formula; method; minimum adsorbate–surface N–Ru distance [Å]; C–N bond length in the adsorbate [Å]; r(N–N) within the adsorbate [Å]
(CH3)2NNH2* on Ru(0001); rev-vdW-DF2; 2.18; 1.48; 1.49